| Compound | Symmetry | Case | Functional | Remark | Result |
|---|---|---|---|---|---|
| ordered In0.25Ga0.75Te0.75S0.25 | P3m1, no. 156 | neutral antisite In on the S sublattice, 32-atom simulation cell | rVV10 | doubtful | total magnetic moment per cell 0.333 μ_B; highest spin moment of any atom 0.046 μ_B |
| Hf4CuAg3Ge8 | I-42m, no. 121 | - | PET-OMAD-S (machine-learned potential) | - | volume 16.9 Å3/atom |
| Ca4MgTe3S2 | Imm2, no. 44 | - | r2SCAN meta-GGA | doubtful: the cell and its end members may not have kept one structure | excess enthalpy over a mechanical mixture of Immm Ca4MgS5 and Immm Ca4MgTe5 60.83 meV per atom |
| CaScB4 | P6/mmm, no. 191 | - | HSE06 hybrid DFT | - | theoretical VBM–CBM gap 0.00 eV |
| orthorhombic AgCNS | - | W substitutional on Ag, site fraction 1/8 | DFT (PBEsol) | doubtful | total magnetic moment per cell 1 μ_B |
| Cu8Li5Zn | C2/m | - | DFT (PBEsol) | - | D(E) averaged from about 0.4 eV below to about 0.4 eV above EF 0.288 states/eV per atom; G_VRH 34.39 GPa; Hill Young's modulus EH 90.84 GPa; maximum phonon frequency at Γ (simulation cell) 490.4 cm⁻¹; excess enthalpy over a mechanical mixture of Immm Cu4Zn3 and Immm Cu4Li3 -20.09 meV per atom; isotropic Poisson ratio (VRH) 0.321 |
| YSiO | R-3m, no. 166 | (11-20) surface, t_film = 3.8 Å | EV93 | - | valence band maximum below the vacuum level 3.25 eV |
| Cs4TlCl5 | I4 | (110) surface, 22.7 Å film | DFT-LDA | doubtful: it includes the strain energy of another functional's geometry | surface formation energy 0.20 J m-2 |
| Ni5Sn | Cmmm, no. 65 | (1 0 0) surface, t_film = 5.5 Å | DFT (PBEsol) | - | D(E) averaged from about 0.2 eV below to about 0.2 eV above EF 1.503 states/eV per atom; spin polarisation of the electronic states near the Fermi level -50.07 %; highest spin moment of any atom 0.420 μ_B |
| La2Ag2Al3 | C2/m, no. 12 | - | r²SCAN+rVV10 | - | D(E) averaged from about 0.4 eV below to about 0.4 eV above EF 0.584 states/eV per atom |
| NiPt3O8 | P-3m1, no. 164 | - | HSE06 hybrid DFT | doubtful: it includes the strain energy of another functional's geometry | excess enthalpy over a mechanical mixture of P-3m1 NiO2 and P-3m1 PtO2 23.34 meV per atom |
| ordered Ga1.5Al0.5NAs | Cm, no. 8 | (0 1 0) surface, t_film = 7.1 Å | HISS+SOC | - | theoretical Eg (direct) 1.819 eV |
| Zr6PdSn2 | P31m, no. 157 | In substitutional on Sn, site fraction 1/6 | HSE06 hybrid DFT | - | D(E) averaged from about 0.4 eV below to about 0.4 eV above EF 0.674 states/eV per atom |
| CeNi2As2 | P4/nmm, no. 129 | - | optPBE-vdW | doubtful: it includes the strain energy of another functional's geometry | formation energy -0.79 eV per atom |
| Co3Tl2O8 | C2/m | - | PBEsol+DMFT | - | maximum dynamically screened moment of a d shell in the paramagnetic state 0.478 μ_B; largest instantaneous d-electron local moment 1.310 μ_B; quasi-particle mass in units of the bare band mass 1.637 |
| CsBeF3 | P212121 | (100) surface, 9.6 Å film | r2SCAN meta-GGA | - | theoretical Eg (direct) 6.939 eV |
| ZrCu2Si2 | I4/mmm, no. 139 | (1 0 0) surface, t_film = 11.2 Å | HSE06 hybrid DFT | - | D(E) averaged from about 0.2 eV below to about 0.2 eV above EF 0.356 states/eV per atom |
| V2TiMoO8 | Cmm2, no. 35 | S substitutional on O (site 3 of 4), site fraction 1/16 | MS-PBEl | - | D(E) averaged from about 0.4 eV below to about 0.4 eV above EF 0.285 states/eV per atom; spin polarisation of the electronic states near the Fermi level 91.86 %; total magnetic moment per cell 8 μ_B; highest spin moment of any atom 1.786 μ_B |
| K2TlAsCl6 | R3, no. 146 | neutral interstitial Tl, 30-atom supercell, referenced to the pure elements | HSE06 hybrid DFT | doubtful: it includes the strain energy of another functional's geometry | formation energy 1.08 eV |
| ordered Hf0.25Zr0.75Bi | Pmmn, no. 59 | As substitutional on Bi (site 1 of 3), site fraction 1/16 | DFT (PBEsol) | - | D(E) averaged from about 0.4 eV below to about 0.4 eV above EF 0.586 states/eV per atom |
| CsAlTe2 | I4/mcm, no. 140 | (1 0 0) surface, t_film = 13.5 Å | DFT (PBEsol) | - | surface formation energy 0.18 J m-2 |
| Cr8Ru5 | R-3m | (10-11) surface, 3.9 Å film | HSE06 hybrid DFT | doubtful: it includes the strain energy of another functional's geometry | surface formation energy 3.07 J m-2 |
| Hf3TiC4 | Cmce | - | PET-OMat-S (machine-learned potential) | - | compression modulus 214 GPa |
| Sc4MnCu3 | Pmmm | - | DFT (PBEsol) | - | D(E) averaged from about 0.4 eV below to about 0.4 eV above EF 0.993 states/eV per atom; spin polarisation of the electronic states near the Fermi level -27.44 %; highest spin moment of any atom 1.516 μ_B |